First-principles data

HSE gives Au1 Ca2 Mg1 (space group P4/mmm) a B_0 of 35 GPa. PET-MAD-S 1.6 (machine-learned potential) gives Al1 Ga2 In1 Sb4 (space group P3m1) a B_0 of 47 GPa. SevenNet-0 (machine-learned potential) gives Cu1 Pt2 Ti1 (space group I4/mmm) a B_0 of 197 GPa. PET-OMat-S (machine-learned potential) gives Zr3ScAg4Ga4 (space group C2/m) a B_0 of 94 GPa. GGA-PBEsol gives Fe1 O7 P2 Zn1 (space group P1) a B_0 of 81 GPa. GGA-PBEsol predicts that Au1 Br1 Cs2 (space group Cmcm) has a B_0 of 11 GPa. HSE12s gives C1 Si1 Sn1 (space group P-3m1) a B_0 of 111 GPa. PET-MAD-S 1.6+D3(BJ) (machine-learned potential) predicts that Mg4PAsI2 (space group P2/m) has a B_0 of 46 GPa.